Calculated properties

Within r²SCAN on HSE06 geometries, B on Si's site next to Mg on Si's site in 4H-SiC (P63mc) (4H polytype, charge -2, spin 1/2, on the quasi-cubic site of Si and the quasi-cubic site of Si, about C1 symmetry, nucleus: B with 4 C at 1.67 to 1.78 Å, part of the defect, 1.67 Å from the atom with the most spin) (remark: in a test radical the isotropic part was over 25% off the all-electron value) is found to have an isotropic ¹¹B hyperfine coupling a of -23.3 MHz and an axial ¹¹B hyperfine coupling b (A∥ = a + 2b) of 1.27 MHz.
B-site Mg (Mg(B)) in cubic BN (F-43m) (charge +1, spin 1, about C3v symmetry, nucleus: B with 4 N at 1.55 to 1.57 Å, 2.76 Å from the atom with the most spin, mean of 6 alike) was studied in DD-PBE0 on HSE06 geometries (remark: probably depends on the cell's size), where its isotropic ¹¹B hyperfine coupling a equals -2.02 MHz, its axial ¹¹B hyperfine coupling b (A∥ = a + 2b) equals 0.22 MHz, its quadrupole coupling eQVzz/h of ¹¹B equals -0.11 MHz and its net spin on the atom (in its Voronoi cell) equals -0.003 electrons.